Calculated properties

Crystal & Space group & Functional & Result \\
\hline
Al$_{12}$Ru$_{3}$Fe & Amm2, no. 38 & DFT-HSE06 & median of the optical transition energies 3.653 eV; ΔH$_{mix}$ relative to FeAl$_{3}$ (P42/mnm) and RuAl$_{3}$ (P42/mnm) 3.443 meV/atom \\
SnGa$_{2}$MgN$_{4}$ & Pmm2, no. 25 & DD-RSH-CAM & median of the optical transition energies 7.970 eV \\
ZnIn2GeN4 & Fmm2 & DFT-PBEsol & median of the optical transition energies 5.264 eV \\
Ag$_{2}$CuLiCl$_{4}$ & I-42m, no. 121 & r²SCAN0 & median of the optical transition energies 11.34 eV \\
Zn$_{8}$S$_{6}$TeSe & Pm, no. 6 & B1WC & median of the optical transition energies 6.788 eV \\
In$_{3}$Os & P4$_{2}$/mnm, no. 136 & TM & median of the optical transition energies 2.802 eV \\
SnBaS$_{3}$ & Pnma, no. 62 & DFT-HSE06 & median of the optical transition energies 6.228 eV \\
AlGaMgS$_{3}$Se & Cm, no. 8 & DFT-PBEsol & median of the optical transition energies 5.924 eV \\